Crystal & Space group & Case & Functional & Remark & Dislocation binding energy of the defect with charge 0, positive if attractive [eV] \\
\hline
silicon & Fd-3m, cubic & Pt dopant on the Si lattice site at the Shockley partial with 30° between its line and Burgers vector, Burgers vector 1/6⟨112⟩, line along ⟨110⟩, glide plane (111), core structure: glide set, with its core atoms paired along the line, one defect per 15.4 Å of line & dielectric-dependent r2SCAN hybrid on r2SCAN geometries & the same calculation in r2SCAN missed its lab check & 1.10 \\